Calculated properties

With r2SCAN, we obtain for the (110) facet of Ga16Rh7Zr6 (#225) a surface energy γ of 1.46 J/m2.
Calculations on Co3FeB4 (#6) with r2SCAN yield a shear modulus of 157 GPa and a Young's modulus of elasticity of 399 GPa.
Calculations on a Ni interstitial defect in CdAg2SiTe2Se2 (#5) with the study of a defect (r2SCAN+rVV10, against HSE06's band edges) yield a defect formation energy for a midgap Fermi level, minimized over the allowed atomic chemical potentials of 1.60 eV and a ΔEf of the interstitial (EF at mid-gap, μ of the pure element) of 1.01 eV.
With HSE06, we obtain for Sc2O2(SeO3) (P21/c) a calculated smallest direct gap of 5.88 eV and a calculated band gap including spin-orbit coupling of 5.82 eV.